Computed values

## InGaBi (space group P2_1/m)
r2SCAN+rVV10 results
mean net atomic charge of In from Bader analysis: 0.16 e
mean net atomic charge of Ga from Bader analysis: 0.01 e
mean net atomic charge of Bi from Bader analysis: -0.17 e

## YMnRuC2 (space group I-4m2)
r2SCAN results
mean net atomic charge of Y from Bader analysis: 1.76 e
mean net atomic charge of Mn from Bader analysis: 0.83 e
mean net atomic charge of Ru from Bader analysis: 0.08 e
mean net atomic charge of C from Bader analysis: -1.33 e